First-principles data

formula & system & method & remark & result \\
\hline
O vacancy decorated with 2 H atoms near the amorphous HfO$_{2}$/amorphous SiO$_{2}$ interface & 0.3 Å into the amorphous HfO2 from interface 1 & HISS & one site in one model; shallow levels aren't counted; the passivant doesn't stay bonded at the defect; a nearby site is lower; a lower state of another sort isn't counted & stable defect charge at E$_{F}$ − E$_{V}$ = 0, with E$_{V}$ that of a-HfO$_{2}$ 4 e; q(E$_{F}$ = E$_{CBM}$), a-HfO$_{2}$ -2 e \\
a-HfO$_{2}$/a-Al$_{2}$O$_{3}$ interface with a nearby oxygen vacancy & 0.1 Å into the amorphous Al2O3 from interface 1 & DFT (r2SCAN) & one site in one model; shallow levels aren't counted; probably a metastable form; a lower structure may be missing & stable defect charge at E$_{F}$ − E$_{V}$ = 0, with E$_{V}$ that of a-HfO$_{2}$ 2 e \\